DFT results

gas-phase addition of BH3 to WOF4 to form WH(BH2O)F4 by ωB97X-D3(BJ) => entropy change at 298 K and 1 bar from the separated reactants to the singlet activated complex of step 2 of 2 -125.5 J/(mol K), ΔZPVE (TS minus isolated reactants, singlet PES, step 2 of 2) 8.4 kJ/mol
the gas-phase abstraction CoCl2 + SiH3 → CoCl + SiH3Cl by ωB97X-D3(BJ) => transition-state entropy at 298 K and 1 bar (relative to the separated reactants, triplet path) -144.1 J/(mol K), zero-point contribution to the transition-state enthalpy (relative to the separated reactants, triplet path) 10.6 kJ/mol
gas-phase ligand exchange Pt(CH3)3Cp + AlH3 → PtH(CH3)3 + AlH2Cp by ωB97X-D3(BJ) => entropy change at 298 K and 1 bar from the separated reactants to the singlet activated complex of step 1 of 2 -169.7 J/(mol K), ΔZPVE (TS minus isolated reactants, singlet PES, step 1 of 2) 8.9 kJ/mol
exchange reaction TiF4(g) + AlH3(g) → TiHF3(g) + AlH2F(g) by ωB97X-D3(BJ) => entropy change at 298 K and 1 bar from the separated reactants to the singlet activated complex of step 2 of 2 -143.4 J/(mol K), ΔZPVE (TS minus isolated reactants, singlet PES, step 2 of 2) 15.4 kJ/mol
gas-phase addition of BH3 to MoOF4 to form MoH(BH2O)F4 by ωB97X-D3(BJ) => entropy change at 298 K and 1 bar from the separated reactants to the singlet activated complex of step 2 of 2 -131.9 J/(mol K), ΔZPVE (TS minus isolated reactants, singlet PES, step 2 of 2) 10.7 kJ/mol
gas-phase ligand exchange IrCp(CO)2 + Al(CH3)3 → Ir(CH3)(CO)2 + Al(CH3)2Cp by ωB97X-D3(BJ) => entropy change at 298 K and 1 bar from the separated reactants to the singlet activated complex of step 1 of 2 -188.0 J/(mol K), ΔZPVE (TS minus isolated reactants, singlet PES, step 1 of 2) 3.7 kJ/mol
gas-phase addition of BH3 to WOCl4 to form WH(BH2O)Cl4 by ωB97X-D3(BJ) => entropy change at 298 K and 1 bar from the separated reactants to the singlet activated complex of step 2 of 2 -135.3 J/(mol K), ΔZPVE (TS minus isolated reactants, singlet PES, step 2 of 2) 9.5 kJ/mol
gas-phase oxygen transfer CoCp(CO) + N2O → CoOCp(CO) + N2 by ωB97X-D3(BJ) => transition-state entropy at 298 K and 1 bar (relative to the separated reactants, triplet path, step 2 of 2) -140.8 J/(mol K), zero-point contribution to the transition-state enthalpy (relative to the separated reactants, triplet path, step 2 of 2) -5.3 kJ/mol
gas-phase ligand exchange Pt(CH3)3Cp + AlH3 → PtH(CH3)2Cp + AlH2(CH3) by ωB97X-D3(BJ) => entropy change at 298 K and 1 bar from the separated reactants to the singlet activated complex of step 2 of 2 -176.0 J/(mol K), ΔZPVE (TS minus isolated reactants, singlet PES, step 2 of 2) 11.8 kJ/mol
exchange reaction BBr3(g) + AlCl3(g) → BBr2Cl(g) + AlBrCl2(g) by ωB97X-D3(BJ) => entropy change at 298 K and 1 bar from the separated reactants to the singlet activated complex of step 2 of 2 -163.9 J/(mol K), ΔZPVE (TS minus isolated reactants, singlet PES, step 2 of 2) 1.2 kJ/mol
gas-phase silylation Ir(acac)(CO)2 + SiHCl3 → Ir(SiCl3)(CO)2 + Hacac, Hacac: acetylacetone (enol), acac: acetylacetonate by ωB97X-D3(BJ) => entropy change at 298 K and 1 bar from the separated reactants to the singlet activated complex of step 2 of 2 -164.4 J/(mol K), ΔZPVE (TS minus isolated reactants, singlet PES, step 2 of 2) -4.9 kJ/mol
gas-phase oxidative addition RhCp + SiH2Cl2 → Rh(SiH2Cl)CpCl by ωB97X-D3(BJ) => entropy change at 298 K and 1 bar from the separated reactants to the singlet activated complex of step 2 of 2 -178.1 J/(mol K), ΔZPVE (TS minus isolated reactants, singlet PES, step 2 of 2) 3.8 kJ/mol
gas-phase reaction Hf(MeCp)2(CH3)2 + HOSiH2OSiH2OH → Hf(OSiH2OSiH2OH)(MeCp)(CH3)2 + MeCpH, path: direct proton transfer from the second OH; second reactant: a molecular model of a pair of neighbouring silanols; surface modeled: silica; MeCpH: 1-methylcyclopentadiene by ωB97X-D3(BJ) => entropy change at 298 K and 1 bar from the separated reactants to the singlet activated complex of step 1 of 2 -227.6 J/(mol K), ΔZPVE (TS minus isolated reactants, singlet PES, step 1 of 2) -5.3 kJ/mol
gas-phase silylation Ir(acac)(cod) + Si2H6 → Ir(SiH3)(cod) + SiH3OC(CH3)(CHC(CH3)(O)), acac: acetylacetonate, cod: 1,5-cyclooctadiene by ωB97X-D3(BJ) => entropy change at 298 K and 1 bar from the separated reactants to the singlet activated complex of step 2 of 2 -186.8 J/(mol K), ΔZPVE (TS minus isolated reactants, singlet PES, step 2 of 2) 8.4 kJ/mol
the gas-phase silylation Ir(C2H4)2Cp + SiH4 → Ir(C2H4)2(SiH3) + CpH by ωB97X-D3(BJ) => entropy change at 298 K and 1 bar from the separated reactants to the singlet activated complex of step 2 of 2 -142.2 J/(mol K), ΔZPVE (TS minus isolated reactants, singlet PES, step 2 of 2) -0.7 kJ/mol
the gas-phase protolysis Pt(MeCp)(CH3)3 + HCl → Pt(MeCp)(CH3)2Cl + CH4 by ωB97X-D3(BJ) => entropy change at 298 K and 1 bar from the separated reactants to the singlet activated complex of step 2 of 2 -155.0 J/(mol K), ΔZPVE (TS minus isolated reactants, singlet PES, step 2 of 2) 12.3 kJ/mol
exchange reaction WCl6(g) + AlH3(g) → WHCl5(g) + AlH2Cl(g) by ωB97X-D3(BJ) => transition-state entropy at 298 K and 1 bar (relative to the separated reactants, singlet path) -127.4 J/(mol K), zero-point contribution to the transition-state enthalpy (relative to the separated reactants, singlet path) 7.8 kJ/mol
exchange reaction IrF6(g) + SiH2Cl2(g) → IrClF5(g) + SiH2ClF(g) by ωB97X-D3(BJ) => transition-state entropy at 298 K and 1 bar (relative to the separated reactants, quartet path, step 2 of 2) -119.0 J/(mol K), zero-point contribution to the transition-state enthalpy (relative to the separated reactants, quartet path, step 2 of 2) -1.5 kJ/mol
gas-phase reaction RuCp2 + SiF(OSiH3)3 → RuCpF + Si(OSiH3)3(cyclo[CHCHCHCHCH]), second reactant: a molecular model of a fluoride; surface modeled: silica by ωB97X-D3(BJ) => entropy change at 298 K and 1 bar from the separated reactants to the singlet activated complex of step 2 of 2 -210.8 J/(mol K), ΔZPVE (TS minus isolated reactants, singlet PES, step 2 of 2) 3.1 kJ/mol
the gas-phase reaction SiCl(CH3)3 + Si(OCH3)(OSiH3)3 → Si(CH3)3(OSi(OSiH3)3) + CH3Cl, second reactant: a molecular model of a methoxy group; surface modeled: silica by ωB97X-D3(BJ) => entropy change at 298 K and 1 bar from the separated reactants to the singlet activated complex of step 2 of 2 -215.2 J/(mol K), ΔZPVE (TS minus isolated reactants, singlet PES, step 2 of 2) 0.3 kJ/mol
the gas-phase ligand exchange BBr3 + BH3 → BHBr2 + BH2Br by ωB97X-D3(BJ) => entropy change at 298 K and 1 bar from the separated reactants to the singlet activated complex of step 1 of 2 -129.7 J/(mol K), ΔZPVE (TS minus isolated reactants, singlet PES, step 1 of 2) 8.4 kJ/mol
the gas-phase abstraction HfI4 + H → HfI3 + HI by ωB97X-D3(BJ) => transition-state entropy at 298 K and 1 bar (relative to the separated reactants, doublet path) -63.1 J/(mol K), zero-point contribution to the transition-state enthalpy (relative to the separated reactants, doublet path) 12.0 kJ/mol
gas-phase reaction of Ir(acac)(CO)2 with BCl3 to give IrCl(CO)2 and BCl2OC(CH3)(CHC(CH3)(O)) by ligand exchange, acac: acetylacetonate by ωB97X-D3(BJ) => entropy change at 298 K and 1 bar from the separated reactants to the singlet activated complex of step 2 of 2 -168.7 J/(mol K), ΔZPVE (TS minus isolated reactants, singlet PES, step 2 of 2) 2.1 kJ/mol
gas-phase ligand exchange Pt(CH3)2(cod) + Si2H6 → PtH(CH3)(cod) + CH3SiH2SiH3, cod: 1,5-cyclooctadiene by ωB97X-D3(BJ) => entropy change at 298 K and 1 bar from the separated reactants to the singlet activated complex of step 1 of 2 -186.4 J/(mol K), ΔZPVE (TS minus isolated reactants, singlet PES, step 1 of 2) 9.0 kJ/mol
the gas-phase ligand exchange BCl3 + BH3 → BHCl2 + BH2Cl by ωB97X-D3(BJ) => entropy change at 298 K and 1 bar from the separated reactants to the singlet activated complex of step 2 of 2 -131.5 J/(mol K), ΔZPVE (TS minus isolated reactants, singlet PES, step 2 of 2) 12.1 kJ/mol
gas-phase reaction HfCp2Cl2 + HOSiH2OSiH2OH → Hf(OSiH2OSiH2OH)CpCl2 + CpH, path: direct proton transfer from the second OH; second reactant: a molecular model of a pair of neighbouring silanols; surface modeled: silica by ωB97X-D3(BJ) => entropy change at 298 K and 1 bar from the separated reactants to the singlet activated complex of step 1 of 2 -225.1 J/(mol K), ΔZPVE (TS minus isolated reactants, singlet PES, step 1 of 2) -9.7 kJ/mol
exchange reaction RuCl4(g) + BH3(g) → RuHCl3(g) + BH2Cl(g) by ωB97X-D3(BJ) (remark: a ground state's spin is unsure) => entropy change at 298 K and 1 bar from the separated reactants to the singlet activated complex of step 2 of 2 -150.0 J/(mol K), ΔZPVE (TS minus isolated reactants, singlet PES, step 2 of 2) 13.3 kJ/mol
homogeneous gas reaction in which RuH2(PF3)3 oxidatively adds H2 to afford RuH4(PF3)3 by ωB97X-D3(BJ) => entropy change at 298 K and 1 bar from the separated reactants to the singlet activated complex of step 2 of 2 -129.8 J/(mol K), ΔZPVE (TS minus isolated reactants, singlet PES, step 2 of 2) 11.0 kJ/mol
oxygen-transfer redox reaction CuCl(g) + N2O(g) → CuOCl(g) + N2(g) by ωB97X-D3(BJ) => transition-state entropy at 298 K and 1 bar (relative to the separated reactants, triplet path, step 1 of 2) -123.0 J/(mol K), zero-point contribution to the transition-state enthalpy (relative to the separated reactants, triplet path, step 1 of 2) -2.6 kJ/mol
the gas-phase ligand exchange Cu(Me-amd) + SiH3N(CH3)2 → Cu(N(CH3)2) + SiH3N(C(CH3)(NCH3))(CH3), Me-amd: N,N'-dimethylacetamidinate by ωB97X-D3(BJ) => entropy change at 298 K and 1 bar from the separated reactants to the singlet activated complex of step 1 of 2 -224.3 J/(mol K), ΔZPVE (TS minus isolated reactants, singlet PES, step 1 of 2) 12.1 kJ/mol
the gas-phase ligand exchange Ni(acac)2 + BH3 → NiH(acac) + BH2OC(CH3)(CHC(CH3)(O)), acac: acetylacetonate by ωB97X-D3(BJ) (remark: a ground state's spin is unsure) => transition-state entropy at 298 K and 1 bar (relative to the separated reactants, triplet path, step 2 of 2) -149.4 J/(mol K), zero-point contribution to the transition-state enthalpy (relative to the separated reactants, triplet path, step 2 of 2) 8.1 kJ/mol
insertion Ti(CH3)Cl3(g) + SiH2(g) → Ti(SiH2Cl)(CH3)Cl2(g) by ωB97X-D3(BJ) => entropy change at 298 K and 1 bar from the separated reactants to the singlet activated complex of step 2 of 2 -156.5 J/(mol K), ΔZPVE (TS minus isolated reactants, singlet PES, step 2 of 2) 12.7 kJ/mol